{"formula": "NbSi3C4", "sg": "P3m1, trigonal", "case": "P at the C position (site 2 of 4), substitution level 1/16", "xc": "r2SCAN", "near-Fermi-level density of states (DOS, window half-width ≈ 0.4 eV) [states/eV per atom]": 0.259}